DFT results

When the gas-phase reaction InMe3(NHMe2) → InMe3 + HNMe2 is calculated with PBE0-D3(BJ), the r(In-N), leaving ligand, reactant geometry is 2.414 Å, the total Mayer-Wiberg bond order to the leaving ligand is 0.32, the relaxed force constant of the dissociating bond is 60 N/m, the atoms-in-molecules (AIM) charge on the leaving ligand in the reactant is 0.10 e and the De (frozen fragment geometries) is 90 kJ/mol.

When the gas-phase reaction InF3(NH2Me) → InF3 + MeNH2 is calculated with PBE0-D3(BJ), the r(In-N), leaving ligand, reactant geometry is 2.256 Å, the total Mayer-Wiberg bond order to the leaving ligand is 0.40, the relaxed force constant of the dissociating bond is 116 N/m, the atoms-in-molecules (AIM) charge on the leaving ligand in the reactant is 0.18 e and the De (frozen fragment geometries) is 173 kJ/mol.

We ran PBE0-D3(BJ) on the gas-phase reaction InMe2(NHEt) → InMe2 + NHEt and found that its r(In-N), leaving ligand, reactant geometry is 2.029 Å, its total Mayer-Wiberg bond order to the leaving ligand is 0.96, its relaxed force constant of the dissociating bond is 275 N/m, its atoms-in-molecules (AIM) charge on the leaving ligand in the reactant is -0.57 e and its De (frozen fragment geometries) is 303 kJ/mol.

When the gas-phase reaction InMe2(NMe2) → InMe2 + NMe2 is calculated with PBE0-D3(BJ), the r(In-N), leaving ligand, reactant geometry is 2.035 Å, the total Mayer-Wiberg bond order to the leaving ligand is 0.92, the relaxed force constant of the dissociating bond is 273 N/m, the atoms-in-molecules (AIM) charge on the leaving ligand in the reactant is -0.56 e and the De (frozen fragment geometries) is 270 kJ/mol.

We ran PBE0-D3(BJ) on the gas-phase reaction In(guan) → In + guan (guan: N,N'-diisopropyl-2-dimethylamidoguanidinato) and found that its r(In-N), leaving ligand, reactant geometry is 2.314 Å, its total Mayer-Wiberg bond order to the leaving ligand is 0.97, its atoms-in-molecules (AIM) charge on the leaving ligand in the reactant is -0.63 e and its De (frozen fragment geometries) is 396 kJ/mol.